DFT results

According to DFT-r2SCAN, Ga2AlNP2 (Imm2) has a volume of 16.7 Å³ per atom.